DFT results

Crystal  System  Method  Remark  Result
F_O defect in a-In-Zn-O (In/Zn = 1/2)  O site, originally CN = 4 with r(O–Zn) = 1.96, 2.03 Å and r(O–In) = 2.06, 2.46 Å, E$_{C}$ − E$_{F}$ = 0, w.r.t. ½F$_{2}$ and ½O$_{2}$  HSE06 hybrid DFT  a learned potential made the glass; not checked against measurements; one site in one model  formation energy (charge +1) -1.85 eV
vacant O site near the interface of orthorhombic-phase HfO$_{2}$(100) on amorphous SiO$_{2}$  1.8 Å into the orthorhombic HfO2 from interface 1, at a site bonded to 3 Hf, Fermi level at the VBM of orthorhombic HfO2, against O2 molecules  HSE06 hybrid DFT  one site in one model; not checked against measurements  formation energy (charge +1) 2.53 eV; formation energy (charge 0) 6.50 eV; formation energy (charge -1) 11.70 eV; formation energy (charge -2) 16.47 eV